DFT results

amorphous HfO2 surface bearing 6.7 OH groups per nm², reaction Hf(NMe2)4 → HfC8H24N4(H)* (in which the surface's O-H bond parts, with what it took from the surface in brackets; Hf(NMe2)4 = tetrakis(dimethylamido)hafnium) at a full inhibitor layer of dichlorodimethylsilane (bound by SiMe2Cl2 + H* → SiC2H6Cl* + HCl; 3.3 per nm²), less one molecule per cell,, A = 1.19 nm² per cell by rev-vdW-DF2//r²SCAN+rVV10 (remark: not checked against measurements; a product has no bond to the surface, and might desorb; one patch of a glass that a learned potential made) => reaction energy (from the separated reactants to the adsorbed products) -0.44 eV
clean Cu(111) surface, reaction Ru(tmm)(CO)3 → Ru(tmm)(CO)2* + CO* (Ru(tmm)(CO)3 = tricarbonyl(trimethylenemethane)ruthenium) at a full inhibitor layer of HCOOH (bound by HCOOH → CHO2* + ½ H2; 6.7 per nm²), A = 1.48 nm² per cell by optB88-vdW//r²SCAN+rVV10 (remark: not checked against measurements; the inhibitors move aside, over an unknown barrier) => reaction energy (from the separated reactants to the adsorbed products) 0.72 eV
clean W(110) surface, reaction Mo(MeCp)(CO)2(NO) → O* + C8H7MoNO2* (Mo(MeCp)(CO)2(NO) = dicarbonyl(methylcyclopentadienyl)(nitrosyl)molybdenum) at a full inhibitor layer of butanethiol (bound by BuSH → C4H9S* + ½ H2; 6.1 per nm²), less one molecule per cell,, A = 1.48 nm² per cell by optB88-vdW//r²SCAN+rVV10 (remark: not checked against measurements; a spectator ligand has slipped on or left its metal; the inhibitors move aside, over an unknown barrier; the reference layer relaxed to a lower form) => reaction energy (from the separated reactants to the adsorbed products) -2.18 eV
Mo(110), with half a layer of O in threefold hollows (2×1), reaction Ru(tmm)(CO)3 → RuC6H6O2* + CO* (Ru(tmm)(CO)3 = tricarbonyl(trimethylenemethane)ruthenium) at a full inhibitor layer of butanethiol (bound by BuSH → C4H9S* + ½ H2; 5.0 per nm²), less one molecule per cell,, 1.82 nm² cell by rev-vdW-DF2//r²SCAN+rVV10 (remark: not checked against measurements; the reference layer relaxed to a lower form) => reaction energy (from the separated reactants to the adsorbed products) 0.80 eV
Si(100)-(2×1) surface with one NH2 and one H per dimer and all NH2 groups aligned on one side of the row, reaction [C4H9S]* + MoO2Cl2 → Cl* + [C4H9S]MoO2Cl at a full inhibitor layer of butanethiol (bound by BuSH + NH2* → C4H9S* + NH3; 3.4 per nm²), A = 1.18 nm² per cell by optB88-vdW//r²SCAN+rVV10 (remark: not checked against measurements) => reaction energy (from the separated reactants to the adsorbed products) -0.71 eV, reaction energy (from the separated reactants to the separated products) 0.31 eV
amorphous SiO2 surface bearing 4.1 OH groups per nm², reaction O-H* + Mo(MeCp)(CO)2(NO) → O-Mo(CO)2(NO)* + MeCpH (Mo(MeCp)(CO)2(NO) = dicarbonyl(methylcyclopentadienyl)(nitrosyl)molybdenum) at a full inhibitor layer of (dimethylamino)trimethylsilane (bound by SiMe3(NMe2) + H* → SiC3H9* + C2H7N; 2.8 per nm²), less one molecule per cell,, A = 1.45 nm² per cell by HSE06-D3(BJ)//r²SCAN+rVV10 (remark: not checked against measurements; one patch of a glass that a learned potential made; the slab has a lower form) => reaction energy (from the separated reactants to the separated products) 0.87 eV
bare TiN(100), reaction MoCl5 → MoCl4* + Cl* at a full inhibitor layer of methanesulfonic acid (bound by MeSO3H → CH3SO3* + ½ H2; 5.6 per nm²), less one molecule per cell,, 1.78 nm² cell by r²SCAN+rVV10 (remark: not checked against measurements) => reaction energy (from the separated reactants to the adsorbed products) -1.89 eV
amorphous Al2O3 bearing 7.2 fluorine atoms per square nanometer, reaction F* + HfCl4 → Cl* + HfFCl3 at a full inhibitor layer of (dimethylamino)trimethylsilane (bound by SiMe3(NMe2) → SiMe3(NMe2)*; 0.9 per nm²), A = 1.11 nm² per cell by HSE06-D3(BJ)//r²SCAN+rVV10 (remark: not checked against measurements; one patch of a glass that a learned potential made; the slab has a lower form) => reaction energy (from the separated reactants to the adsorbed products) -1.48 eV, reaction energy (from the separated reactants to the separated products) -0.04 eV
clean Ru(0001) surface, reaction [C3H3N2]* + HfCl4 → Cl* + [C3H3N2]HfCl3* at a full inhibitor layer of imidazole (bound by imidazole → C3H3N2* + ½ H2; 4.4 per nm²), A = 1.57 nm² per cell by optB88-vdW//r²SCAN+rVV10 (remark: not checked against measurements) => reaction energy (from the separated reactants to the adsorbed products) -1.85 eV
(0001) surface of wurtzite CoO bearing 5.7 bridging OH groups per square nanometre, representing cobalt native oxide, reaction O-H* + MoO2Cl2 → O-MoO2Cl* + HCl at a full inhibitor layer of acetylacetone (enol) (bound by Hacac + OH* → C5H7O2* + H2O; 2.8 per nm²), less one molecule per cell,, A = 1.40 nm² per cell by r²SCAN+rVV10 (remark: not checked against measurements; other bonds change too) => reaction energy (from the separated reactants to the adsorbed products) -2.95 eV, reaction energy (from the separated reactants to the separated products) -2.42 eV
amorphous MoO3 with 4.1 OH per nm² (a model of molybdenum's native oxide), reaction [C6H6N]* + Ru(EtCp)2 → EtCp* + [C6H6N]Ru(EtCp) (Ru(EtCp)2 = bis(ethylcyclopentadienyl)ruthenium) at a full inhibitor layer of aniline (bound by aniline + OH* → C6H6N* + H2O; 2.7 per nm²), 1.46 nm² cell by optB88-vdW//r²SCAN+rVV10 (remark: not checked against measurements; one patch of a glass that a learned potential made) => reaction energy (from the separated reactants to the adsorbed products) 0.59 eV, reaction energy (from the separated reactants to the separated products) 2.55 eV
H/Ge(100)-(2×1) at one H per dimer atom, reaction HfCl4 → HfCl3* + Cl*, A = 1.28 nm² per cell by r²SCAN+rVV10 (remark: not checked against measurements) => reaction energy (from the separated reactants to the adsorbed products) 0.70 eV
amorphous Si3N4 with 4.3 NH2 and 4.3 NH per nm², reaction N-H* + Ir(MeCp)(chd) → N-Ir(MeCp)(chd·H)* (Ir(MeCp)(chd) = (1,3-cyclohexadiene)(methylcyclopentadienyl)iridium), 1.16 nm² cell by ωB97M-V//r²SCAN+rVV10 (remark: not checked against measurements; its edge-sharing tetrahedra may be unusually reactive; one patch of a glass that a learned potential made; the slab has a lower form) => reaction energy (from the separated reactants to the adsorbed products, with the surface annealed) 0.12 eV
bare cubic-phase TaN(100) with a distortion, reaction hexyne → C6H9* + H* (by C-H scission, with the H going to the surface's N; hexyne = 3-hexyne), A = 1.54 nm² per cell by RPBE//r²SCAN+rVV10 (remark: not checked against measurements; a structure isn't fully relaxed; its electronic state is in doubt; other bonds change too; the ideal slab's distortion is peculiar to this cell) => reaction energy (from the separated reactants to the adsorbed products) -0.56 eV